Compound, Symmetry, Functional, Volume [Å³ per atom]
In4S4TeSe, Imm2, r2SCAN, 31.7